Computed values

tetragonal LaRh$_{2}$B$_{2}$C (space group I4/mmm, #139) / r2SCAN meta-GGA / electric field gradient V$_{zz}$ at La 4.23 ×10²¹ V/m² / asymmetry parameter η of the La EFG tensor 0.00 / absolute value of eQV_zz/h at the lanthanum nucleus 21.1 MHz / highest pure quadrupole resonance frequency of lanthanum 4.52 MHz / electric field gradient V$_{zz}$ at Rh 12.2 ×10²¹ V/m² / asymmetry parameter η of the Rh EFG tensor 0.00
monoclinic GeSiS$_{3}$ (space group P2$_{1}$/c, #14) / r2SCAN+rVV10 / hole effective mass along the b axis 1.1 m0 / valence-band hole effective mass at an angle of 12° to c 1.7 m0 / m$_{h}$* (12° from a*) 7.3 m0
YbRuRhGe2 (space group I-4m2) / r2SCAN meta-GGA / D(E$_{F}$) 0.81 per eV per atom
CoSb3(PO4)6 (space group P1) / r2SCAN+U / mean atoms-in-molecules (AIM) basin volume for Co 7.3 Å3 / mean atoms-in-molecules (AIM) basin volume for Sb 8.4 Å3 / mean atoms-in-molecules (AIM) basin volume for P 2.7 Å3 / mean atoms-in-molecules (AIM) basin volume for O 15.7 Å3
monoclinic Mn$_{2}$N (space group C2/m, #12) / r2SCAN meta-GGA / log-log slope of magnetic moment versus volume 0.81 / bulk modulus under hydrostatic loading 106 GPa
rhombohedral Cs$_{2}$B$_{12}$Br$_{12}$ (space group R$\bar{3}$, #148) / r2SCAN+rVV10 / electron density-of-states effective mass 0.59 m0 / effective DOS N$_{c}$ (T = 300 K) 1.1e+19 cm⁻³ / energy separation between the two lowest conduction bands 2.19 eV / hole effective mass m$_{p}$* 2.2 m0 / density-of-states mass m$_{d}$* for holes 2.2 m0 / N$_{V}$ (300 K) 8.3e+19 cm⁻³
monoclinic Sr$_{3}$CuAu$_{3}$ (space group C2/m, #12) / r2SCAN meta-GGA / Cu–Au nearest-neighbor distance 2.56 Å / Au–Au nearest-neighbor distance 2.82 Å / Sr–Au nearest-neighbor distance 3.17 Å / Sr–Cu nearest-neighbor distance 3.22 Å
rhombohedral Hf$_{2}$Ir$_{3}$In$_{2}$ (space group R$\bar{3}$m, #166) / r2SCAN meta-GGA / D(E$_{F}$) 0.25 per eV per atom
monoclinic Cd$_{4}$GeS$_{6}$ (space group Cc, #9) / HSE06 hybrid DFT / calculated E$_{gap}$ 2.43 eV; vs experimental value: band gap 2.52 eV
rhombohedral BaCa$_{2}$Au$_{9}$ (space group R$\bar{3}$m, #166) / r2SCAN meta-GGA / ⟨q$_{Bader}$⟩(Ba) 1.37 e / ⟨q$_{Bader}$⟩(Ca) 1.45 e / ⟨q$_{Bader}$⟩(Au) -0.48 e
cubic SrAu$_{4}$Sb (space group F$\bar{4}$3m, #216) / r2SCAN meta-GGA / formation energy per atom -0.42 eV/atom
orthorhombic Sr$_{3}$Ni$_{4}$Sn$_{4}$ (space group Immm, #71) / r2SCAN meta-GGA / imaginary part of the dielectric constant due to interband transitions at 0.5 eV 63 / imaginary part of the dielectric constant due to interband transitions at 0.75 eV 31 / imaginary part of the dielectric constant due to interband transitions at 1 eV 29 / imaginary part of the dielectric constant due to interband transitions at 1.25 eV 19 / imaginary part of the dielectric constant due to interband transitions at 1.5 eV 14 / imaginary part of the dielectric constant due to interband transitions at 2 eV 11